Computed values

| compound | space group | method | remark | energy of mixing from Cd5HgS3Te3 and Cd5HgS3Se3 in the Cm structure [meV/atom] |
|---|---|---|---|---|
| HgCd₅S₃Te₂Se | Cm, no. 8 | LDA | doubtful: it includes the strain energy of another functional's geometry | -4.573 |